Compound & Space group & Case & Functional & Result \\
\hline
Ba$_{6}$Pt$_{5}$Te$_{16}$ & C2/m & - & DFT-r2SCAN & formation energy per atom -1.11 eV atom⁻¹ \\
BaNd$_{2}$S$_{4}$ & Pnma & (101) surface & r2SCAN+rVV10 & surface energy 0.80 J m-2 \\
MgSnO$_{3}$ & P$\bar{3}$1c & - & DFT-r2SCAN & magnetization M 0.00 μB/atom \\
YIrSi & P2$_{1}$3 & - & DFT-r2SCAN & magnetization M 0.00 μB/atom \\
Ir$_{4}$Be$_{3}$Zn$_{2}$ & I4/mmm & - & DFT-r2SCAN & bulk modulus K 209 GPa \\
SnGe$_{2}$Si & I$\bar{4}$2d & (110) surface & DFT-r2SCAN & surface energy 1.08 J m-2 \\
YCu$_{4}$P$_{2}$ & R$\bar{3}$m & - & DFT-r2SCAN & magnetization M 0.00 μB/atom \\
CsCuHfSe$_{3}$ & Cmcm & - & r2SCAN, harmonic & lowest zone-center optical phonon frequency from r2SCAN (imaginary modes shown as negative) 26 cm⁻¹; highest Γ-point phonon frequency without LO-TO splitting (r2SCAN) 214 cm⁻¹; r2SCAN minimum phonon frequency ω$_{min}$ over cell-doubling modes (< 0 if imaginary) 16 cm⁻¹; r2SCAN most negative phonon frequency (0 if no imaginary modes) 0 cm⁻¹; highest r2SCAN phonon frequency 221 cm⁻¹; r2SCAN phonon frequency averaged over all modes 121 cm⁻¹ \\
KY$_{2}$AuO$_{4}$ & P$\bar{3}$m1 & - & HSEsol & calculated lowest direct bandgap 3.63 eV; ρ$_{calc}$ 6.28 g/cm3; formation energy with respect to competing phases 48 meV/atom \\
SiAs2Te4 & P42/m & - & r2SCAN+rVV10 & calculated lowest direct bandgap 1.00 eV \\
ThPa$_{3}$V$_{5}$Si$_{3}$O$_{28}$ & P1 & - & DFT-r2SCAN & magnetization M 0.00 μB/atom \\
In$_{2}$Se$_{3}$ & R3m & - & rev-vdW-DF2 & magnetization M 0.00 μB/atom \\
Sr$_{3}$La$_{5}$Al$_{8}$O$_{24}$ & Pm$\bar{3}$m & - & DFT-r2SCAN & calculated band gap E$_{g}$ 0.00 eV \\
CsTi$_{6}$O$_{6}$N$_{3}$ & P$\bar{3}$1m & - & DFT-r2SCAN & V/N 13.8 Å^3/atom \\
Ba$_{3}$In$_{2}$O$_{6}$ & I4/mmm & - & DFT-r2SCAN & bulk modulus K 100 GPa \\
Sr$_{4}$UON$_{4}$ & I4/m & - & DFT-r2SCAN & ρ$_{calc}$ 6.31 g/cm3; formation energy with respect to competing phases 7 meV/atom; E$_{coh}$ 5.08 eV atom⁻¹ \\